r²SCAN+rVV10 run on HfCl4/GaN(10-10) adsorption system with a bare substrate, molecular adsorption, coverage 1.01 nm⁻² finished: d_min(Cl_ads-Ga_surf) = 2.36 angstrom, d_min(Hf_ads-N_surf) = 2.10 angstrom, largest change in hafnium-chlorine bond length on adsorption = 0.339 angstrom
transition-state theory on HSE06-D3(BJ)//r²SCAN+rVV10 run on amorphous Si3N4 with 4.3 NH2 and 4.3 NH per 100 Å² of surface, bis(ethylcyclopentadienyl)ruthenium adsorbed on a full inhibitor layer of hexafluoroacetylacetone (enol) (bound by Hhfac + NH2* → C5HO2F6* + NH3; 1.7 per nm²), surface cell area 1.16 nm² (remark: not checked against measurements; one patch of a glass that a learned potential made; the slab has a lower form; with estimated vibrations) finished: log10 of the molecular desorption rate constant in s⁻¹ at 150 °C = 12.6
rev-vdW-DF2//r²SCAN+rVV10 run on bare W(110), reaction Hf(NMe2)4 → C8H23HfN4* + H* (by C-H scission; Hf(NMe2)4 = tetrakis(dimethylamido)hafnium) at a full inhibitor layer of trimethylamine (bound by NMe3 → C3H8N* + ½ H2; 3.4 per nm²), 1.48 nm² cell (remark: not checked against measurements; the inhibitors move aside, over an unknown barrier) finished: reaction energy from the separated reactants to the adsorbed products = 0.43 eV
binary-encounter-Bethe (BEB) theory on Hartree-Fock orbitals with an ωB97M-V threshold run on gaseous TiCl3(StBu), name: (tert-butanethiolato)trichlorotitanium (remark: not checked against measurements; Hartree-Fock's electronic state may differ from DFT's) finished: total EI cross section (10 eV) = 0.108 Å², total EI cross section (12 eV) = 0.531 Å², total EI cross section (15 eV) = 2.56 Å², total EI cross section (20 eV) = 8.49 Å², total EI cross section (30 eV) = 16.8 Å², total EI cross section (50 eV) = 23.7 Å²
r²SCAN+rVV10 run on Hf0.5Zr0.5O2 with the monoclinic P21/c crystal structure, epitaxially strained to the (001) plane of the polar phase at +1% biaxial strain, in its own lowest-energy orientation, single Hf16Zr16O64 SQS (remark: not checked against measurements) finished: ⟨ε^S⟩, static relative permittivity = 19.2, out-of-plane static dielectric constant (constant strain, long axis parallel to the film normal, twofold axis perpendicular to it) = 15.8, orientationally averaged ε∞ = 4.77, smallest principal component of the clamped static dielectric tensor = 15.5, intermediate principal static dielectric constant (strain-clamped) = 20.6, highest principal component of the static clamped-strain permittivity = 21.5
r²SCAN on PBEsol geometries run on NiSi in Pnma, No. 62, randomly distributed substitutional Si on Ni sites, 6% of Ni sites, equivalent to 3.1 per 100 total lattice sites (remark: a cell changed shape, which a film might not allow) finished: approximate relative contribution of nickel to the PDOS at EF = 78 %, approximate relative contribution of silicon to the PDOS at EF = 22 %
PBE0-D3(BJ) run on gas-phase reaction W(CO)5(SMe2) → W(CO)4(SMe2) + CO finished: length of the W-C bond to the dissociating ligand before dissociation = 2.042 angstrom, total Wiberg-Mayer bond order to the dissociating ligand = 0.84, relaxed force constant of the bond that breaks = 242 N/m, net Bader charge on the leaving group in the reactant = -0.29 e, non-ZPE-corrected dissociation energy to fragments in their unrelaxed geometries = 218 kJ mol⁻¹
HSE06 run on C vacancy near the interface of SiO2 on 4H-SiC(11-20), 4-fold Si-coordinated site in 4H-SiC, 2.2 Å away from interface 2 (remark: one site in one model; the defect moves or rebonds away from this site; this method missed its lab check) finished: Fermi level above the 4H-SiC VBM at which charge states +2 and +1 have equal formation energy = 0.09 eV, EC − ε(+2/+1) of 4H-SiC = 3.04 eV, (+2/+1) charge transition level above the VBM of amorphous SiO2 = 2.21 eV, E_CBM(a-SiO2) − ε(+2/+1) = 5.26 eV, Fermi level above the 4H-SiC VBM at which charge states +1 and 0 have equal formation energy = 1.65 eV, EC − ε(+1/0) of 4H-SiC = 1.48 eV
DD-PBE0 run on interstitial N2 molecule in amorphous In-Ga-Zn oxide (In:Ga:Zn = 1:3:2), void-adjacent site where it sits as molecular N2 in charge state 0, neither N bonded to a metal, EF at the CBM, relative to N2 gas (remark: a learned potential made the glass; not checked against measurements; without dispersion; one site in one model) finished: energy required to form the defect in charge state 0 = 1.22 eV
PBEsol run on wz-Al0.75Sc0.25N with a cation-site In concentration of 16.7%, no applied stress, one quasirandom Al28Sc12In8N48 supercell, lowest-energy route found for polarity inversion of 48 f.u., path unconstrained (remark: not checked against measurements) finished: transition-state energy for polarization switching, relative to the initial polar state = 72.9 meV per formula unit
r²SCAN + transition-state theory run on interstitial H in amorphous In-Ga-Zn oxide (In:Ga:Zn = 1:4:1), 174-atom sample no. 2 (remark: a learned potential made the glass; the activation energy is too high, to judge by measurements) finished: log10 of the defect diffusion coefficient in cm²/s for charge state +1 at 100 °C = -18.7, log10 of the defect diffusion coefficient in cm²/s for charge state +1 at 200 °C = -15.1, log10 of the defect diffusion coefficient in cm²/s for charge state +1 at 300 °C = -12.8, log10 of the defect diffusion coefficient in cm²/s for charge state +1 at 400 °C = -11.1
r2SCAN run on monoclinic HfO2, vacancy on the O sublattice neighboring substitutional W on the Hf site (V_{O}–W_{Hf}), ground-state structure at each charge state q (remark: not checked against measurements) finished: relaxation volume ΔV_rel of the -1 charge state, Fermi energy at the valence band edge = 0.9 Å³, relaxation volume at charge -1, Fermi level at the bottom of the conduction band = 0.0 Å³
DLPNO-CCSD(T)/CBS//B3LYP-D4 plus ωB97M-V/SMD solvation run on Si-O bond cleavage in Si(OH)3-OH by HF2⁻ in aqueous solution, 3 additional explicit water molecules, 1 M etchant, associative mechanism (remark: this method missed its lab check) finished: relative Gibbs energy of the post-reaction complex (25 °C, separated reactants as zero) = -2.3 kJ mol⁻¹
r2SCAN run on amorphous In-Ga-Zn-O (In:Ga:Zn = 1:1:4), O atom (neighbours Ga at 1.84 Å (which has 4 O), Zn at 1.99 Å (4 O), Zn at 2.02 Å (4 O)), quenched, defect-free, sample ID 1 (remark: not checked against measurements; a learned potential made the glass) finished: ΔEB(O 1s, initial state) with respect to the pristine-film O average = -0.30 eV
HSE06 run on InGaZnO4 in P2/m, No. 10, interstitial O neighboring substitutional Al on the Ga site (O_{i}–Al_{Ga}), ordered-cation model, ground-state structure for each q (remark: the supercell may bias an open shell's anisotropy; not checked against measurements) finished: thermodynamic transition level ε(+2/+1) relative to the valence band maximum at a hydrostatic volumetric strain of -1.5% = 0.352 eV, thermodynamic transition level ε(+2/+1) relative to the valence band maximum at a hydrostatic volumetric strain of +1.5% = 0.428 eV, thermodynamic transition level ε(+2/+1) relative to the valence band maximum under -2% biaxial strain in the (001) plane = 0.282 eV, thermodynamic transition level ε(+2/+1) relative to the valence band maximum under +2% biaxial strain in the (001) plane = 0.511 eV, (+2/+1) charge transition level above the VBM at -1% strain under uniaxial stress along [100] = 0.301 eV, (+2/+1) charge transition level above the VBM at +1% strain under uniaxial stress along [100] = 0.480 eV
PBE0-D3(BJ)/SMD//B3LYP-D4 run on the aqueous cleavage of the Si-O bond of Si(CH3)3-OSi(OH)3 (a cluster model of a silylated oxide or low-k film) by water (helped by HF), 3 further explicit waters, etchant at 1 mol/L, direct path with no adduct (remark: this method missed its lab check) finished: ΔG(separated reactants → reactant complex) at 25 °C = 18.7 kJ mol⁻¹, Gibbs energy of the transition state relative to the separated reactants (Si-O forms, Si-O breaks and H transfer, 25 °C) = 109.4 kJ/mol, relative Gibbs energy of the post-reaction complex (25 °C, separated reactants as zero) = 33.8 kJ mol⁻¹